Computed values

According to SCAN+rVV10, HfZr2Ag in #123 (remark: doubtful: it includes the strain energy of another functional's geometry) has a ΔHf of -0.11 eV atom⁻¹.